{"formula": "Nb2V2CN3", "sg": "Cm, #8", "xc": "PET-MAD-S 1.6 (machine-learned potential)", "lowest optical phonon at the zone centre (negative if imaginary) [cm⁻¹]": 120.1}
{"formula": "SnGeSi4", "sg": "Imm2", "xc": "PET-MAD-S 1.6 (machine-learned potential)", "lowest optical phonon at the zone centre (negative if imaginary) [cm⁻¹]": 92.00}
{"formula": "Al4PAs2Sb", "sg": "P3m1, #156", "xc": "PET-MAD-S 1.6 (machine-learned potential)", "lowest optical phonon at the zone centre (negative if imaginary) [cm⁻¹]": 52.47}
{"formula": "InGaAlSb3", "sg": "P3m1, #156", "xc": "PET-OMat-S (machine-learned potential)", "lowest optical phonon at the zone centre (negative if imaginary) [cm⁻¹]": 32.05}
{"formula": "Sn2GeSi", "sg": "R3m, #160", "xc": "MACE-MPA-0 (machine-learned potential)", "lowest optical phonon at the zone centre (negative if imaginary) [cm⁻¹]": 52.37}
{"formula": "CoPd2Ni", "sg": "Pmmm, #47", "xc": "PET-OMat-S (machine-learned potential)", "lowest optical phonon at the zone centre (negative if imaginary) [cm⁻¹]": 96.27}
{"formula": "Cd5S4Te", "sg": "R3m", "xc": "Stillinger-Weber (force field)", "lowest optical phonon at the zone centre (negative if imaginary) [cm⁻¹]": 43.06}
{"formula": "Al6P2As3Sb", "sg": "Cm", "xc": "PBE", "lowest optical phonon at the zone centre (negative if imaginary) [cm⁻¹]": 73.62}